First-principles data

## VS2, neutral S-on-V antisite in a sheet, 36-atom cell
DFT-PBEsol results
E_vac − EF: 5.52 eV

## O4 Ru1 Ti1 (1 0 0) surface (P-421m, #113), film thickness 9.3 Å
DFT (LDA) results
E_vac − EF: 6.52 eV

## Au1 Co1 (1 1 0) surface (P4/mmm, #123), film thickness 9.8 Å
DFT-PBE results
E_vac − EF: 4.83 eV

## Co2 Ge2 La1 (1 0 0) surface (I4/mmm, #139), film thickness 8.0 Å
DFT-r2SCAN results
E_vac − EF: 4.07 eV

## OsO2 (P42/mnm), (100) surface, 11.2 Å film
r²SCAN+rVV10 results
E_vac − EF: 5.53 eV

## Ag1 Co1 O2 (11-20) surface (R-3m, #166), film thickness 7.1 Å
DFT (LDA) results
E_vac − EF: 4.90 eV

## Ge1 Zr1 (0 0 1) surface (Pnma, #62), film thickness 10.8 Å
DFT (LDA) results
E_vac − EF: 4.14 eV

## Cr1 Mn2 O6, vanadium at the Cr position in a sheet, sublattice concentration 1/4
DFT-PBE results
E_vac − EF: 6.99 eV

## CaAg (Cmcm), (010) surface, 11.4 Å film
DFT-PBE results
E_vac − EF: 2.69 eV

## Ir3 Sc1, thin film exposing the (111) face, thickness ~9 Å, Ti replacing the outermost Sc atoms
DFT-PBE results
E_vac − EF: 4.89 eV

## Ge2 Ni1 Pd1 (0 1 0) surface (P21/m, #11), film thickness 3.6 Å
DFT-PBE results
E_vac − EF: 4.60 eV

## Mg3Cd, (10-11) film, about 7 Å thick, with Au for the outermost Cd
DFT-PBEsol results
E_vac − EF: 3.79 eV